Mg<sub>2</sub>Cd<sub>5</sub>Sb<sub>2</sub>Te<sub>4</sub> (No. 15), (106) slab
functional: the study of adsorption in HSE06+D4 (starting from r²SCAN+rVV10's structures)
ΔE_O* (HSE06+D4): 0.97 eV
ΔE_S* (HSE06+D4): -0.38 eV
ΔE_O* − ΔE_S* at the HSE06-D4 level: 1.35 eV

CuZn2GaTe4 (I-42m), (102) surface
functional: the study of adsorption in HSE06+D4 (starting from r²SCAN+rVV10's structures)
ΔE_O* (HSE06+D4): 1.70 eV
ΔE_S* (HSE06+D4): 0.35 eV
ΔE_O* − ΔE_S* at the HSE06-D4 level: 1.34 eV

Cd2In2Te5 (C2), (001) surface
functional: the study of adsorption in HSE06+D4 (starting from r²SCAN+rVV10's structures)
ΔE_O* (HSE06+D4): 2.12 eV
ΔE_S* (HSE06+D4): 0.37 eV
ΔE_O* − ΔE_S* at the HSE06-D4 level: 1.75 eV

Sc<sub>2</sub>InSe (No. 194), (10-10) slab
functional: the study of adsorption in HSE06+D4 (starting from r²SCAN's structures)
ΔE_O* (HSE06+D4): -1.92 eV

tetragonal yttrium pyrogermanate, (001) slab, slab: large
functional: the study of adsorption in HSE06+D4 (starting from r²SCAN's structures)
ΔE_O* (HSE06+D4): 3.60 eV
H<sub>2</sub>O adsorption energy (HSE06+D4): -1.37 eV
difference in adsorption energies (O minus H<sub>2</sub>O) at the HSE06-D4 level: 4.96 eV

Sc<sub>2</sub>NiAs (No. 38), (001) slab
functional: the study of adsorption in HSE06+D4 (starting from r²SCAN's structures)
ΔE_O* (HSE06+D4): -2.36 eV

AgZn<sub>2</sub>GaTe<sub>4</sub> (No. 121), (102) slab
functional: the study of adsorption in HSE06+D4 (starting from r²SCAN+rVV10's structures)
ΔE_O* (HSE06+D4): 1.75 eV
ΔE_S* (HSE06+D4): 0.42 eV
ΔE_O* − ΔE_S* at the HSE06-D4 level: 1.33 eV

TaAg6Al2 (I4/mmm), (001) surface, slab: large
functional: the study of adsorption in HSE06+D4 (starting from r²SCAN's structures)
ΔE_O* (HSE06+D4): 1.34 eV